First-principles data

1. Cr3 Mn3 O16 V2 (space group P1, #1): r²SCAN+U fully spin-polarised energy range at the top of the valence band 1.28 eV, conduction band edge splitting ΔEc between spin channels 0.93 eV